DFT results

| Crystal | Symmetry | Case | measured | Theory | Remark | Result |
|---|---|---|---|---|---|---|
| Ni3CuAl2 | P4/mmm | - | - | vdW-DF3-opt1 | - | cell volume per atom 11.4 A^3/atom |
| HfSeTe | P3m1 | - | - | r2SCAN+D3(BJ) | - | cell length a 3.863 Å; c-axis length 6.510 Å; mass density 7.601 g/cm³; nearest-neighbor distance averaged over all atoms 2.739 Å; mean nearest-neighbour (NN) distance of hafnium for a coordination number of 6 2.775 Å |
| zinc-blende MgSe | - | (110) plane strained biaxially by +1% | unstrained MgSe (zinc blende, F-43m): band gap = 4.05 eV (300 K) | DD-r2SCANH | - | calculated lowest direct bandgap 4.342 eV |
| ScGaAlN3 | P-3m1 | - | - | GGA-PBEsol | - | cell volume per atom 9.6 A^3/atom |
| pyrite-type GeN2 | - | (001) plane strained biaxially by +0.5% | - | r²SCAN | - | E_strain 0.816 meV atom⁻¹; average in-plane stress (tensile positive) 3.026 GPa |
| MgPb4Se5 | R3m | - | - | GGA-PBEsol | without LO-TO splitting | top zone-centre optical mode 284 cm⁻¹ |
| NiGe | P4/nmm | -4.5% biaxial strain in the (110) plane | - | HSE | - | electronic density of states near the Fermi level (within about 0.2 eV) 0.237 states/eV per atom; mean Fermi speed 7.523 10⁵ m/s; E_strain 73.00 meV atom⁻¹; average in-plane stress (tensile positive) -22.72 GPa |
| CsCl-type PdIn | - | - | - | HSE | without LO-TO splitting | top zone-centre optical mode 139 cm⁻¹ |